Simulation summary

HSE06 + spin-orbit coupling run on Ca3SnH2 (Cmcm), holes finished: thermoelectric power at room temperature and a carrier density of 1e+18 cm⁻³ = 450 uV/K, thermoelectric power at room temperature and a carrier density of 1e+19 cm⁻³ = 258 uV/K, thermoelectric power at room temperature and a carrier density of 1e+20 cm⁻³ = 101 uV/K, thermoelectric power at room temperature and a carrier density of 1e+21 cm⁻³ = 65 uV/K
r²SCAN run on FeAsP (Pmn21) (remark: without LO-TO splitting) finished: highest optical phonon frequency at Γ = 445 1/cm
r2SCAN+U and HSE06 run on VTiO4 (Pmn21, orthorhombic) finished: stiffness coefficient c11 = 334 GPa, stiffness coefficient c12 = 120 GPa, stiffness coefficient c13 = 107 GPa, stiffness coefficient c22 = 343 GPa, stiffness coefficient c23 = 153 GPa, stiffness coefficient c33 = 196 GPa
r²SCAN run on GaSi23 (Pm-3n, cubic), T/K = 600 (remark: metallic, and in good metals electrons carry most of the heat; the lattice part leaves out scattering by electrons, so may be too high) finished: lattice thermal conductivity κL = 2.4 W/m·K, κL (isotopically pure) = 2.4 W/m·K, lattice thermal conductivity κL for 100 nm grains = 2.1 W/m·K, phonon thermal diffusivity = 1.4 mm²/s, volumetric heat capacity at constant volume = 1.78 MJ/(m³ K), heat-capacity-weighted mean anharmonic linewidth relative to frequency (%) = 7.5